C18H10Cl2N2O4 (P21/c), at 6 GPa by rVV10 => lowest ω_opt(Γ) (< 0 if imaginary) 54.85 cm⁻¹
ordered KTa0.5Nb0.5O3 (Cm), +2% [001] uniaxial strain by DFT-r2SCAN => lowest ω_opt(Γ) (< 0 if imaginary) 80.68 cm⁻¹, average ε_∞ 4.798, mean long-wavelength refractive index 2.191; vs experimental value: KTa0.5Nb0.5O3 (alloy): refractive index = 2.275 (film, at 488 nm)
YTi2Ru3 (P4/mmm) by MACE-MPA-0 (machine-learned potential) => lowest ω_opt(Γ) (< 0 if imaginary) 83.88 cm⁻¹
Ba2MnSO6 (P4/mmm) by MACE-MPA-0 (machine-learned potential) (remark: not the ground state) => lowest ω_opt(Γ) (< 0 if imaginary) -724.7 cm⁻¹
Pt4Co4Ge (I4/mmm) by DFT-PBEsol => lowest ω_opt(Γ) (< 0 if imaginary) 89.80 cm⁻¹
CaMg5Se6 (C2/m) by PET-MAD-S 1.6 (machine-learned potential) => lowest ω_opt(Γ) (< 0 if imaginary) 96.41 cm⁻¹
W2Co3NiSi6 (R3m) by MACE-MPA-0 (machine-learned potential) => lowest ω_opt(Γ) (< 0 if imaginary) 68.46 cm⁻¹
ZrTi2Mo (P4/mmm) by PET-MAD-S 1.6 (machine-learned potential) => lowest ω_opt(Γ) (< 0 if imaginary) 112.9 cm⁻¹
C6Al2Cl10N2S4 (P-1), under 0.5 GPa pressure by rVV10 => lowest ω_opt(Γ) (< 0 if imaginary) 36.83 cm⁻¹
Fe3CuN (Pm-3m) by DFT (LDA) => lowest ω_opt(Γ) (< 0 if imaginary) 123.9 cm⁻¹
ordered Ge0.8Sn0.2S0.2Te0.4Se0.4 (C2/m) by SevenNet-0 (machine-learned potential) => lowest ω_opt(Γ) (< 0 if imaginary) -101.5 cm⁻¹
Sb2S2Se (R-3m) by PET-MAD-S 1.6+D3(BJ) (machine-learned potential) => lowest ω_opt(Γ) (< 0 if imaginary) 56.87 cm⁻¹
Ca3Al2S5Se (R3) by SevenNet-l3i5 (machine-learned potential) => lowest ω_opt(Γ) (< 0 if imaginary) 42.79 cm⁻¹
Cs2NaP (P63/mmc) by DFT-PBEsol => lowest ω_opt(Γ) (< 0 if imaginary) 23.65 cm⁻¹
Ca2PdAu3Ga2 (P3m1) by MACE-MPA-0 (machine-learned potential) => lowest ω_opt(Γ) (< 0 if imaginary) 45.09 cm⁻¹
C20H14N2O8 (P-1) by rVV10 => lowest ω_opt(Γ) (< 0 if imaginary) 41.37 cm⁻¹